{"compound": "chlorinated monoclinic HfO2(-111), with 2.3 terminal Cl and 6.9 bridging Cl per nm²", "system": "surface Hf atom (bonded to 4 O and 3 Cl, and to O of the adsorbate; 1.9 Å below the adsorbate-free surface's top heavy atom) beside intact adsorbed HCOOH, coverage 0.76 per nm²", "method": "HSE06 ΔSCF on r2SCAN+rVV10 geometries", "remark": "its lab check passed, but had no case like this; less sure for a transition metal in a compound", "Hf 4f7/2 chemical shift referenced to the substrate's own Hf 4f7/2 line [eV]": 0.42}